DFT results

According to r2SCAN meta-GGA, TiCoNiSn (F-43m, No. 216) has an avg. Bader charge (Ti) of 1.34 e, an avg. Bader charge (Co) of -0.59 e, an avg. Bader charge (Ni) of -0.71 e and an avg. Bader charge (Sn) of -0.04 e.

According to r2SCAN meta-GGA, Hf3ZrBN3 (Pm-3m, No. 221) has an electron occupation of the 5d subshell per hafnium atom of 2.6, an occupied Hf 5d band center relative to the Fermi level of -4.06 eV, an electron occupation of the 4d subshell per zirconium atom of 2.4, an occupied Zr 4d band center relative to the Fermi level of -4.36 eV, an electron occupation of the 2p subshell per boron atom of 2.6 and an occupied B 2p band center relative to the Fermi level of -2.92 eV.

According to r2SCAN meta-GGA, CrMoSe2S2 (P-6m2, No. 187) has a site-averaged Cr spin moment (incl. induced contributions) of 1.56 μ_B.

According to r²SCAN with spin–orbit coupling, CoNiCuSi (F-43m) has a μ_orb of Co (spins ∥ c) of 0.038 μ_B, a μ_orb of Ni (spins ∥ c) of 0.004 μ_B, an orbital moment per Co atom (M ∥ a) of 0.042 μ_B and an orbital moment per Ni atom (M ∥ a) of 0.000 μ_B.

At the r2SCAN meta-GGA level, ScNi3CuB (P6/mmm, No. 191) shows a density of electronic states at εF of 0.47 per eV per atom.

At the r2SCAN meta-GGA level, Na2MnUSe4 (P2/m, No. 10) shows an energy above the convex hull of 28 meV/atom, an E_coh of 4.00 eV/atom and a ρ of 5.54 g/cc.

At the r²SCAN+U+rVV10 level, Mn2SnCl6 (P-31m, No. 162) shows a bulk modulus B of 42 GPa.

At the r2SCAN meta-GGA level, La3Au7Ge4 (C2/m) shows an electron occupation of the 5d subshell per lanthanum atom of 2.2, an occupied La 5d band center relative to the Fermi level of -2.94 eV, an electron occupation of the 4f subshell per lanthanum atom of 0.2, an occupied La 4f band center relative to the Fermi level of -2.19 eV, an electron occupation of the 5d subshell per gold atom of 9.6 and an occupied Au 5d band center relative to the Fermi level of -4.84 eV.